Within HSE06, Ba6In2ON (Fm-3m) (remark: doubtful: the cell and its end members may not have kept one structure) is found to have an E_mix (ref. Ba3InO and Ba3InN, both Pm-3m) of -25.99 meV/atom.